When RuPS in P21/c is calculated with GW (G0W0@r2SCAN), the calculated bandgap energy is 1.12 eV.

When a neutral Rh-on-Ce antisite in Ce4Rh12Si in Im-3m (34-atom cell, from the pure elements) is calculated with hybrid DFT (HSE06) (remark: doubtful: it includes the strain energy of another functional's geometry), the defect formation enthalpy ΔH_f is 5.03 eV.